## NiSi2 in Fm-3m, (110) surface, 15.2 Å film
GGA-PBEsol results
workfunction: 4.70 eV
measured: NiSi2 (Fm-3m): work function 5.03 eV

## tantalum carbide TaC, slab model of the (110) surface, thickness ≈ 8 Å, W substituted for the outermost Ta
PW91 results
workfunction: 4.82 eV

## CoNiAl2 in I4/mmm, (100) surface, 10.1 Å film
GGA-PBE results
workfunction: 4.82 eV

## titanium vanadium oxide TiVO4 in P-421m, No. 113, (100) surface, 4.6 Å thick layer
GGA-PBEsol results
workfunction: 5.16 eV